First-principles data

[r²SCAN] InGaZnO₄ in the amorphous state, O atom (neighbours Ga at 1.90 Å (which has 4 O), In at 2.12 Å (5 O), In at 2.30 Å (5 O), In at 2.59 Å (6 O); 3.93 Å from the defect) at an O vacancy (charge +2; the missing O was bonded to 1 In, 1 Ga and 1 Zn; nearest metals In at 2.2 Å, Ga at 2.4 Å, Zn at 2.7 Å, Zn at 2.8 Å and In at 3.2 Å) (remark: not checked against measurements; a learned potential made the glass; without the cell's charged background, about 0.2 eV higher per unit of positive charge; with the core hole its sign may differ): initial-state O 1s binding-energy shift (relative to its element's mean in the defect-free film) = 0.71 eV, initial-state O 1s binding-energy shift (relative to the same atom without the defect) = 1.15 eV